First-principles data

GeH4 adsorbed on fluorinated β-Ga2O3(010) with 2.9 terminal and 8.7 bridging F per nm², not dissociated, surface concentration 0.73E14 cm-2 | r2SCAN+rVV10 (remark: the surface is metastable, as it has a lower form) | shortest interfacial H-Ga bond, adsorbate H to substrate Ga: 1.80 Å | largest Ge-H bond length change, adsorbed minus free molecule: 0.065 Å